Computed values

Crystal & System & Method & Remark & Result \\
\hline
an S vacancy near the interface of amorphous SiO2 on monolayer MoS2 & 1.5 Å into the monolayer MoS2 from interface 1, total charge +1, reaction: H in the S vacancy → the vacancy + H on a nearby anion & r2SCAN+rVV10 + harmonic transition-state theory & one path at one site in one model; may include a change elsewhere in the stack; only H's modes are counted; no tunnelling; not checked against measurements & kinetic isotope effect on the forward rate, hydrogen over deuterium (at 125 °C) 1.0; kinetic isotope effect on the forward rate, hydrogen over deuterium (at 400 °C) 1.1; kinetic isotope effect on the reverse rate, hydrogen over deuterium (at 125 °C) 2.8; kinetic isotope effect on the reverse rate, hydrogen over deuterium (at 400 °C) 1.9 \\
threefold-coordinated Ge atom with one dangling bond and three Ge neighbours, near the interface between SiO2 and Ge(001) & 0.7 Å into the Ge from interface 1, total charge +1, reaction: Ge-H + H on an anion → bare Ge + H2 & r2SCAN + harmonic transition-state theory & one path at one site in one model; the reactants have a lower arrangement; only H's modes are counted; no tunnelling; not checked against measurements & kinetic isotope effect on the forward rate, hydrogen over deuterium (at 125 °C) 3.9; kinetic isotope effect on the forward rate, hydrogen over deuterium (at 400 °C) 2.4 \\
Si dangling bond back-bonded to two Si and one O near the HfSiO4/Si(001) interface & 0.6 Å into the Si from interface 2, the lower (001) face of Si against HfSiO4, total charge 0, reaction: Si-H → bare Si + H in a nearby bond & r2SCAN + harmonic transition-state theory & one path at one site in one model; only H's modes are counted; no tunnelling; the same calculation in HSE06 missed its lab check & kinetic isotope effect on the forward rate, hydrogen over deuterium (at 125 °C) 1.8; kinetic isotope effect on the forward rate, hydrogen over deuterium (at 400 °C) 1.6 \\
O vacancy in the vicinity of the a-In2O3/a-HfO2 interface & 1.6 Å into the amorphous In2O3 from interface 2, total charge +1, reaction: H in the O vacancy → the vacancy + H on a nearby anion & r2SCAN + harmonic transition-state theory & one path at one site in one model; may include a change elsewhere in the stack; only H's modes are counted; no tunnelling; not checked against measurements & kinetic isotope effect on the forward rate, hydrogen over deuterium (at 125 °C) 1.6; kinetic isotope effect on the forward rate, hydrogen over deuterium (at 400 °C) 1.5 \\
intact Zn–O bond near the amorphous HfO2/amorphous InGaZn4O7 interface & 0.2 Å into the amorphous HfO2 from interface 1, total charge 0, reaction: among the atoms of Zn-O + H2O, a step that breaks O-Hf and O-H and forms Ga-O, Zn-O, Zn-O, O-Hf and O-H & r2SCAN + harmonic transition-state theory & one path at one site in one model; a more direct path may be much lower; only H's modes are counted; no tunnelling; not checked against measurements & kinetic isotope effect on the forward rate, hydrogen over deuterium (at 125 °C) 2.3; kinetic isotope effect on the forward rate, hydrogen over deuterium (at 400 °C) 1.7 \\
O vacancy in the vicinity of the a-InGaZnO4/a-SiO2 interface & 1.3 Å into the amorphous SiO2 from interface 2, total charge +1, reaction: among the atoms of Si-H-Si, a step that breaks In-O, Zn-O, Zn-O, O-Si and Si-H and forms In-O, Zn-O, Si-Si and O-H & r2SCAN + harmonic transition-state theory & one path at one site in one model; a more direct path may be much lower; only H's modes are counted; no tunnelling; not checked against measurements & kinetic isotope effect on the forward rate, hydrogen over deuterium (at 125 °C) 2.2; kinetic isotope effect on the forward rate, hydrogen over deuterium (at 400 °C) 1.7 \\
O vacancy in the vicinity of the a-SiO2/a-HfO2 interface & 2.7 Å into the amorphous HfO2 from interface 1, total charge 0, reaction: the O vacancy + H2 → 2 H on its cations & r2SCAN + harmonic transition-state theory & one path at one site in one model; only H's modes are counted, with one too many at the saddle; no tunnelling; not checked against measurements & kinetic isotope effect on the forward rate, hydrogen over deuterium (at 125 °C) 1.5; kinetic isotope effect on the forward rate, hydrogen over deuterium (at 400 °C) 1.3; kinetic isotope effect on the reverse rate, hydrogen over deuterium (at 125 °C) 1.0; kinetic isotope effect on the reverse rate, hydrogen over deuterium (at 400 °C) 0.9 \\
a regular Ge-Ge bond near the interface of nitrided GeO2 on Ge(001) & 1.1 Å into the Ge from interface 2, total charge 0, reaction: among the atoms of Ge-Ge + HF, a step that breaks Ge-Ge and F-H and forms Ge-H, Ge-H and Ge-F & r2SCAN + harmonic transition-state theory & one path at one site in one model; a more direct path may be much lower; only H's modes are counted; no tunnelling; not checked against measurements & kinetic isotope effect on the forward rate, hydrogen over deuterium (at 125 °C) 3.4; kinetic isotope effect on the forward rate, hydrogen over deuterium (at 400 °C) 2.1; kinetic isotope effect on the reverse rate, hydrogen over deuterium (at 125 °C) 1.7; kinetic isotope effect on the reverse rate, hydrogen over deuterium (at 400 °C) 1.5 \\